First-principles data

* non-crystalline HfO₂ with 6.7 surface OH groups per square nanometer, reaction [C4H7O2]* + HfCl4 → Cl* + [C4H7O2]HfCl3* at a full inhibitor layer of butanoic acid (bound by nPrCOOH + OH* → C4H7O2* + H2O; 5.0 per nm²), supercell area of 1.19 nm²: rev-vdW-DF2//r2SCAN+rVV10 (remark: not checked against measurements; in the adsorbed product the ligand only bridges to the surface; one patch of a glass that a learned potential made) adsorbed-product state energy with respect to the isolated reactants 0.07 eV
* methylated amorphous SiO2 (a model of SiOCH), with 2.8 Si-CH3 and 1.4 OH per nm², carrying the product of Mo(CO)6 → Mo(CO)5* + CO, H2 adsorbed, supercell area of 1.45 nm²: transition-state theory on ωB97M-V//r2SCAN+rVV10 (remark: not checked against measurements; one patch of a glass that a learned potential made; the slab may have a lower form) Arrhenius parameter E_a of molecular desorption at 250 °C 0.02 eV, decadic logarithm of the molecular desorption rate constant in s⁻¹ at 150 °C 12.3, decadic logarithm of the molecular desorption rate constant in s⁻¹ at 250 °C 12.3, decadic logarithm of the molecular desorption rate constant in s⁻¹ at 350 °C 12.3, decadic logarithm of the molecular desorption rate constant in s⁻¹ at 450 °C 12.3
* bare TiN(100), MoO2Cl2 adsorbed on a full inhibitor layer of hexafluoroacetylacetone (enol) (bound by Hhfac → C5HO2F6* + ½ H2; 2.8 per nm²), less one molecule per cell,, 1.78 nm² cell, gas at 10 Pa: transition-state theory on r2SCAN+rVV10 (remark: not checked against measurements; its electronic state is in doubt; with estimated vibrations) log₁₀ of the equilibrium fractional surface coverage of the undissociated molecule at 400 °C, reactions excluded 0.0
* bare W(110), reaction C6H5* + H2 → C6H6 + H* at a full inhibitor layer of C6H6 (bound by C6H6 → C6H5* + ½ H2; 2.7 per nm²), 1.48 nm² cell, gas at 10 Pa: transition-state theory on rev-vdW-DF2//r2SCAN+rVV10 (remark: r2SCAN+rVV10 missed its lab check on layers' densities and losses; a lower path may exist; the saddle may be that of another motion) Arrhenius activation energy for reaction from the adsorbed state (250 °C) 0.54 eV, base-10 logarithm of the unimolecular rate constant from the adsorbed state in s⁻¹ at 250 °C 6.0, log10 of the backward rate constant (s⁻¹) at 250 °C 0.5, log10 of the reaction probability at 250 °C -11.1